First-principles data

PBEsol ΔSCF on r2SCAN+rVV10 geometries gives a surface Hf atom (bonded to 5 O, and to P of the adsorbate; 0.9 Å below the adsorbate-free surface's top heavy atom) beside intact adsorbed PH3 on bare (001) surface of monoclinic HfO2 (at a coverage of 0.95/nm²) (remark: its lab check passed, but had no case like this; the surface is metastable, as it has a lower form; less sure for a transition metal in a compound) a Hf 4f7/2 BE shift from the substrate signal of -0.03 eV.